Calculated properties

* Co3 Si1, slab model of the (100) surface, ≈8 Å thick, Co → Ni substitution at the outermost Co sites: DFT-HSE06 electronic DOS in a window of about ±0.2 eV centered on the Fermi energy 0.224 states/eV per atom, spin polarization near the Fermi level 3.20 %, largest atomic spin magnetic moment 1.798 μ_B
* Ge4 Sc1 Zr1 (Amm2, no. 38), (010) surface, thickness t = 5.7 Å: DFT-PBEsol electronic DOS in a window of about ±0.2 eV centered on the Fermi energy 0.795 states/eV per atom